First-principles data

CeThS$_{4}$ (cerium thorium sulfide) (space group P4/mmm); r2SCAN; bulk over shear modulus 3.13; longitudinal sound speed 4.66 km/s; transverse sound speed 2.21 km/s; mean sound speed 2.48 km/s; Debye temperature 256 K; minimum lattice thermal conductivity 0.60 W/(m K)